When BSi2As (I-42d) (-0.75% biaxial strain in the (001) plane) is calculated with DFT-r2SCAN, the V/N is 16 A^3/atom.